crystal  space group  case  theory  remark  result
Al2Fe3Mn  P-3m1  -  PBEsol+DMFT  -  largest lasting moment of a d shell in the paramagnet 2.917 μB; largest instantaneous moment of a d shell 3.235 μB
AlV2  I4/mcm  -  PBEsol+DMFT  -  largest lasting moment of a d shell in the paramagnet 0.413 μB; largest instantaneous moment of a d shell 1.982 μB; mass enhancement of the quasiparticles 1.488
NiZr3O  Cmcm  biaxially strained by -2% in the (001) plane  PBEsol+DMFT  -  largest lasting moment of a d shell in the paramagnet 0.023 μB; largest instantaneous moment of a d shell 1.057 μB; mass enhancement of the quasiparticles 1.053
CrAs2  Pnn2  at 5 GPa  PBEsol+DMFT  -  largest lasting moment of a d shell in the paramagnet 2.473 μB; largest instantaneous moment of a d shell 2.881 μB
InPt6Co  P4/mmm  biaxially strained by -0.5% in the (001) plane  PBEsol+DMFT  not the ground state  largest lasting moment of a d shell in the paramagnet 1.656 μB; largest instantaneous moment of a d shell 1.916 μB; mass enhancement of the quasiparticles 2.318
TiGe  Cmmm  on the lattice of TiSi  PBEsol+DMFT  -  largest lasting moment of a d shell in the paramagnet 0.088 μB; largest instantaneous moment of a d shell 1.611 μB; mass enhancement of the quasiparticles 1.139
FePdMn2N  P4/mmm  -  PBEsol+DMFT  -  largest lasting moment of a d shell in the paramagnet 3.218 μB; largest instantaneous moment of a d shell 3.458 μB
Fe2Pb2NaN3  C2/c  -  PBEsol+DMFT  -  largest lasting moment of a d shell in the paramagnet 0.300 μB; largest instantaneous moment of a d shell 1.835 μB; mass enhancement of the quasiparticles 1.337